Formula	Space group	Method	Result	measured
Cs2InIrTe2Se2	R-3m	r2SCAN+rVV10	density ρ 6.75 g/cc; decomposition energy (negative if stable) 102 meV per atom; E_coh per atom 3.59 eV per atom	-
NaLiMgTe2	P3m1	optB86b-vdW	density ρ 3.68 g/cc	-
GaV3O9	P63/m	r2SCAN	density ρ 2.59 g/cc; decomposition energy (negative if stable) 22 meV per atom; E_coh per atom 5.65 eV per atom	-
Sr2YS3	C2/m	r2SCAN+rVV10	density ρ 4.06 g/cc; decomposition energy (negative if stable) 37 meV per atom; E_coh per atom 5.30 eV per atom; density of states at the Fermi energy 0.29 per eV per atom	-
Ba7LaZn4W4O24	P-43m	r2SCAN	density ρ 7.75 g/cc; decomposition energy (negative if stable) 34 meV per atom; E_coh per atom 5.81 eV per atom; density of states at the Fermi energy 0.24 per eV per atom	-
Sc4C3	I-43d	r2SCAN+rVV10	density ρ 3.87 g/cc; decomposition energy (negative if stable) -57 meV per atom; E_coh per atom 6.38 eV per atom	-
lithium oxide	P42/mnm	r2SCAN	density ρ 1.77 g/cc; decomposition energy (negative if stable) 73 meV per atom; E_coh per atom 3.91 eV per atom	Li2O (Fm-3m): density 2013 kg/m³ (298 K), cohesive energy 275.99 kcal/mol (single crystal, 0 K)
Ba3YBi3	Cmce	r2SCAN+rVV10	density ρ 6.04 g/cc; decomposition energy (negative if stable) 64 meV per atom; E_coh per atom 3.76 eV per atom	-
Pb4Ru4O13	Pmma	r2SCAN	density ρ 8.75 g/cc; E_coh per atom 4.72 eV per atom; density of states at the Fermi energy 0.299 per eV per atom	-
Fe7Co9	Pm-3m	r2SCAN	density ρ 8.42 g/cc; decomposition energy (negative if stable) 12 meV per atom; E_coh per atom 4.88 eV per atom; density of states at the Fermi energy 0.65 per eV per atom	-
Sr8Ru15As16	P-4m2	r2SCAN	density ρ 7.21 g/cc; decomposition energy (negative if stable) 16 meV per atom; E_coh per atom 4.73 eV per atom; density of states at the Fermi energy 0.38 per eV per atom	-
TiNiGe	Pnma	r2SCAN	density ρ 7.23 g/cc; decomposition energy (negative if stable) 48 meV per atom; E_coh per atom 5.11 eV per atom; density of states at the Fermi energy 0.12 per eV per atom	density 7.11 g/cm³ (NiTiSi type, 293 K, X-ray density, X-ray diffraction)
BaZr5P6	P-3m1	r2SCAN	density ρ 5.23 g/cc; E_coh per atom 5.68 eV per atom; density of states at the Fermi energy 0.352 per eV per atom	-
Co3Ni4Ga5	P-3m1	r2SCAN	density ρ 8.91 g/cc; decomposition energy (negative if stable) 52 meV per atom; E_coh per atom 4.18 eV per atom; density of states at the Fermi energy 0.47 per eV per atom	-
La4Co3AlO12	R-3c	r2SCAN+U	density ρ 7.14 g/cc	-
boron suboxide	Cmcm	r2SCAN	density ρ 2.63 g/cc; decomposition energy (negative if stable) -41 meV per atom; E_coh per atom 6.47 eV per atom	B6O (B4C type, R-3m): density 2.65 g/cm³ (powder, calculated from cell for B12O2, X-ray density)
Sm2Ti2O7	Fd-3m	r2SCAN	density ρ 6.31 g/cc; decomposition energy (negative if stable) 27 meV per atom	-
sodium niobate	R3c	r2SCAN	density ρ 4.55 g/cc; decomposition energy (negative if stable) -51 meV per atom; E_coh per atom 5.95 eV per atom	NaNbO3 (orthorhombic, Pbcm): density 4.55 g/cm³
ScZr2C3	C2/m	r2SCAN	density ρ 5.62 g/cc; decomposition energy (negative if stable) 78 meV per atom; E_coh per atom 7.16 eV per atom; density of states at the Fermi energy 0.35 per eV per atom	-
zirconium sesquioxide	P-4m2	r2SCAN	density ρ 6.79 g/cc; decomposition energy (negative if stable) 24 meV per atom; E_coh per atom 7.36 eV per atom; density of states at the Fermi energy 0.13 per eV per atom	-
BiCu2SbSe4	Pmn21	r2SCAN+D4	density ρ 6.67 g/cc; decomposition energy (negative if stable) 13 meV per atom	-
germanium disulfide	P42/nmc	r2SCAN	density ρ 3.26 g/cc; decomposition energy (negative if stable) 40 meV per atom; E_coh per atom 3.60 eV per atom	GeS2 (orthorhombic, Fdd2): density 3.01 g/cm³; GeS2 (phase not stated): cohesive energy 3.63 eV per atom (heats of formation)
Er4Ir7Ge6	Im-3m	r2SCAN	density ρ 14.20 g/cc; decomposition energy (negative if stable) -111 meV per atom; density of states at the Fermi energy 0.29 per eV per atom	-
IrVO4	P21	r2SCAN+U	density ρ 8.30 g/cc; density of states at the Fermi energy 0.15 per eV per atom	-
Fe3Si4O10(OH)2	P1	r2SCAN+U+rVV10	density ρ 3.41 g/cc; decomposition energy (negative if stable) -5 meV per atom	Fe3Si4O10(OH)2 (minnesotaite): density 3.01 g/cm³
RbHf2Ti2N5	R-3m	r2SCAN	density ρ 8.19 g/cc; decomposition energy (negative if stable) 75 meV per atom; E_coh per atom 6.31 eV per atom; density of states at the Fermi energy 0.19 per eV per atom	-
Li2CoN	P-3m1	r2SCAN	density ρ 3.34 g/cc; E_coh per atom 3.55 eV per atom	-
W23Sn3Bi3	P4mm	r2SCAN+rVV10	density ρ 15.94 g/cc; decomposition energy (negative if stable) 56 meV per atom; E_coh per atom 7.23 eV per atom; density of states at the Fermi energy 0.40 per eV per atom	-
Sc2ZrW2ReOs2	R-3m	r2SCAN	density ρ 13.06 g/cc; E_coh per atom 6.97 eV per atom; density of states at the Fermi energy 0.57 per eV per atom	-
SnMoO4F2	P21/m	r2SCAN+rVV10	density ρ 5.30 g/cc; decomposition energy (negative if stable) 45 meV per atom; E_coh per atom 5.02 eV per atom	-
KTb3Ni8As8	P4/mmm	r2SCAN	density ρ 7.76 g/cc; decomposition energy (negative if stable) 56 meV per atom; density of states at the Fermi energy 0.44 per eV per atom	-
NaMgP	P4/nmm	r2SCAN	density ρ 2.04 g/cc; decomposition energy (negative if stable) 5 meV per atom; E_coh per atom 2.82 eV per atom	-